According to harmonic transition-state theory on rev-vdW-DF2, the reaction MoO2Br2* → MoOBr2* + O* on Mo(110) precovered with 7.1 CH3 per nm² (1.12 nm² cell) (remark: this method missed its lab check on clean surfaces' barriers; may be too fast, as any rise to the separated fragments isn't counted) has a log10 of the forward rate constant in s⁻¹ (200 °C) of 3.2, a log10 of the forward rate constant in s⁻¹ (300 °C) of 4.9, a log10 of the forward rate constant in s⁻¹ (400 °C) of 6.1 and a log10 of the reaction probability per collision from the gas (300 °C, if the layer doesn't block it) of 0.0.

At the r2SCAN+rVV10//rev-vdW-DF2 level, SiI3OC(CH3)(CHC(CH3)(O)) on NiSi(111), mixed Ni/Si termination (remark: the same calculation in rev-vdW-DF2 missed its lab check on binding energies; a lower, chelated state may have been missed) shows a harmonic free energy of adsorption at 10 Pa (200 °C) of -1.13 eV, a harmonic free energy of adsorption at 10 Pa (300 °C) of -0.81 eV and a harmonic free energy of adsorption at 10 Pa (400 °C) of -0.48 eV.

At the ωB97M-V/C-PCM//B3LYP-D4 with no outer waters level, the ligand substitution [Co(H2O)6]²⁺ + C4H4O4²⁻ ⇄ [Co(C4H4O4)(H2O)5]⁰ + H2O in aqueous medium (ligand, in any protonation state: succinate) (remark: the same calculation in ωB97M-V/SMD missed its lab check) shows a log10 of the binding constant at 25 °C of 21.4.

At the PBEsol (partly with r2SCAN force constants) + T-matrix and Boltzmann transport level, an aluminum dopant on a zinc site in indium gallium zinc oxide (ZnInGaO4) (space group R3m) (ordered model, charge +1, no free-carrier scattering, 1e20 defects/cm³, averaged over directions) (remark: the same calculation in r2SCAN missed its lab check on dopants that give free carriers; the real, disordered material conducts heat much less well) shows a lattice thermal conductivity at 300 K (with only the defect's mass change) of 22.2 W/(m K).

According to optB88-vdW//rev-vdW-DF2, the decomposition of *RuH2(PF3)4 to *RuH2(PF3)3 and *PF3 on CO-modified Ru(0001) (CO coverage 5.7 nm⁻²) (1.59 nm² cell) (remark: the same calculation in rev-vdW-DF2 missed its lab check on clean surfaces' barriers; further bonds break past the saddle) has a reverse activation barrier from the separately adsorbed products of 1.75 eV and an energy of the transition state relative to the gas-phase reactant of -1.72 eV.

According to transition-state theory on optB88-vdW//r2SCAN+rVV10, bis(cyclopentadienyl)cobalt adsorbed on a full inhibitor layer of bis(dimethylamino)dimethylsilane (bound by SiMe2(NMe2)2 + H* → SiC4H12N* + C2H7N; 2.1 per nm²) on a-SiO2 (4.1 OH/nm²) (1.45 nm² cell) (remark: not checked against measurements; one patch of a glass that a learned potential made; the slab has a lower form; with estimated vibrations) has a Arrhenius activation energy of molecular desorption (250 °C) of 0.86 eV, a log10 of the rate constant of molecular desorption in s⁻¹ (150 °C) of 5.9, a log10 of the rate constant of molecular desorption in s⁻¹ (250 °C) of 7.9 and a log10 of the rate constant of molecular desorption in s⁻¹ (350 °C) of 9.2.

At the r2SCAN+rVV10//rev-vdW-DF2 level, the H-elimination step cyclo[C(CHCH3)CHCHCHCH]* → cyclo[C(CHCH2)CHCHCHCH]* + H* on an Rh(111) slab (remark: not checked against measurements; the slab's lower magnetic state isn't used) shows a reaction energy (each species adsorbed separately) of -0.24 eV.

At the r2SCAN+rVV10 level, a shorted KNbO3-based FeCAP (P4mm phase, (001) orientation) with Ag(001) electrodes (17 cation planes thick, ending in NbO2, fcc Ag strained to fit the film, abrupt single-domain model, polarity named as it started) (remark: not checked against measurements; the film lost most of its polarization as it relaxed; carriers spilled into the film in r2SCAN+rVV10, so barriers and fields reflect a pinned band edge, not the interface) shows an out-of-plane zero-field polarization of the structure in the film's middle of 9.3 μC/cm².

According to one-shot HSE06 on r2SCAN+rVV10 orbitals and geometries, a free-standing (-101) film of 8 cation layers cut from monoclinic (P21/c) HfO2 (with 3 × (O added as a peroxide) on each face per 35 Å² cell) (remark: not checked against measurements; the k-mesh can miss a band edge) has an electron affinity (from the bulk band edge, mean of both faces) of 3.44 eV.

At the r²SCAN level, an In atom (bonded to 6 O; 3.96 Å from the defect) at interstitial H (charge +1; as a hydroxyl; nearest metals In at 2.6 Å, In at 2.6 Å, In at 2.7 Å, Ga at 2.8 Å and In at 3.0 Å) in In-Ga-Zn oxide (amorphous, 4:2:3 metal atomic ratio) (remark: not checked against measurements; a learned potential made the glass; without the cell's charged background, about 0.2 eV higher per unit of positive charge; with the core hole its sign may differ) shows an initial-state In 1s binding-energy shift (relative to its element's mean in the defect-free film) of -0.05 eV and an initial-state In 1s binding-energy shift (relative to the same atom without the defect) of 0.04 eV.

At the rev-vdW-DF2 level, Al(N(CH3)2)2Br* → Al(N(CH3)2)2* + Br* on the Al/Sc-terminated Al3Sc(111) surface (remark: this method missed its lab check) shows an activation barrier from the adsorbed reactant of 0.27 eV and an energy of the transition state relative to the gas-phase reactant of -1.88 eV.

At the ωB97M-V without VV10//ωB97X-D3(BJ) level, gaseous TiF (name: titanium monofluoride) shows a dipole moment of 2.94 D.